ordered Ge1.5Si1.5C (Pmm2), neutral Vac_Si (site 1 of 3), relative to the pure elements, supercell of 32 atoms
functional: GGA-PBEsol
defect formation energy: -0.04 eV

TaNiGa (P-62m)
functional: GGA-PBEsol
remark: without LO-TO splitting
highest Γ-point phonon frequency: 292 1/cm